α-cristobalite silica (space group P41212) by DFT-LDA -> E − E(C2221) -0.74 meV atom⁻¹